Calculated properties

We ran DFT (PBEsol) on a neutral Pd antisite on the Al site (Pd_Al) (10-fold site) in SrPd4Al8 [C2/m] (26-atom cell) and found that its electronic density of states near the Fermi level (within about 0.4 eV) is 0.360 states/eV per atom.
When PtSbAs [P213] is calculated with DFT (PBEsol), the enthalpy of formation is -0.51 eV per atom.
When a neutral In vacancy (V_In) (next to 10 Ca and 2 In) in Ca7In3O2 [Cmmm] (24-atom cell) is calculated with DFT-LDA (remark: doubtful: the average over energy may be far from the value at the Fermi level itself, and can even change the other way), the electronic density of states near the Fermi level (within about 0.4 eV) is 0.441 states/eV per atom.
When a neutral Ti-on-Nb antisite in TiNbMo6 [Amm2] (32-atom cell, from the pure elements) is calculated with r2SCAN meta-GGA, the energy of formation is -0.02 eV.
When the (110) surface of La5PSb4 [I4/mmm] (12.7 Å film) is calculated with DFT (PBEsol), the electronic density of states near the Fermi level (within about 0.2 eV) is 0.126 states/eV per atom.
When Al at the In position (Al_In) (site 2 of 2) in ordered In0.75Ga0.25As [Pmm2] (1 in 12) is calculated with DFT (PBEsol), the substitution energy is -0.43 eV.
When a (001)-oriented ZrGe surface [Pnma] (8.1 Å film) is calculated with r²SCAN+SOC (remark: doubtful: it includes the strain energy of another functional's geometry), the E_surf is 1.38 J/m².
When a (010)-oriented marcasite-type CoSe2 surface (8.6 Å film) is calculated with HSE06 hybrid DFT, the electronic density of states near the Fermi level (within about 0.2 eV) is 0.474 states/eV per atom.
We ran HSE06 hybrid DFT on a (010)-oriented Bi2SSe2 surface [Pnma] (6.1 Å film) and found that its E_surf is 0.31 J/m².
When a neutral Al vacancy (V_Al) in Sc4Ag2ZnAl [R-3m] (32-atom cell) is calculated with HSE06 hybrid DFT, the electronic density of states near the Fermi level (within about 0.4 eV) is 0.588 states/eV per atom.
We ran DFT-LDA on a (001)-oriented Ti4Pd4Zn surface [I4/mmm] (7.6 Å film) (remark: doubtful: it includes the strain energy of another functional's geometry) and found that its E_surf is 2.15 J/m².
We ran vdW-DF3-opt2 on a (0001)-oriented Ta2Nb5 surface [R-3m] (13.3 Å film) and found that its E_surf is 2.91 J/m².